We ran r2SCAN meta-GGA on ScZn3Zr2 (space group P4/mmm, tetragonal) and found that its lattice constant a is 3.303 Å, its c is 10.10 Å, its mass density is 6.388 g/cm³, its average nearest-neighbor distance is 2.868 Å and its Zr–neighbour distance averaged over the 8 closest atoms is 2.889 Å. We ran DFT (PBEsol) on Al4As5Ga3P2 (space group I-4m2, tetragonal) and found that its lattice constant a is 3.969 Å and its c is 39.17 Å.